Calculated properties

- Cd2HgS2Se (P3m1), +1.6% biaxial strain in the (0001) plane: PBE+D3(BJ) volume per atom 27 Å3/atom
- Ag3Cu3Al2 (Pmm2): DFT (LDA) mean density of states in a window of roughly ±0.2 eV centred on EF 0.322 states/eV per atom
- Ge2HfN4 (Pm), +3% biaxial strain in the (010) plane: DFT-PBEsol (remark: doubtful) orientationally averaged effective hole mass (harmonic average) 1.175 m₀, elastic strain energy 22.80 meV/atom
- titanium monoaluminide (P4/nmm, tetragonal): DFT (r2SCAN) cell length a 2.831 Å, lattice constant c 8.145 Å, crystal density 3.807 g/cc, mean NN distance 2.830 Å, min. Al–1NN distance 2.828 Å, longest Al bond length in the first coordination shell 2.838 Å; vs lab value: TiAl (P4/mmm): density = 3.9 g/cm³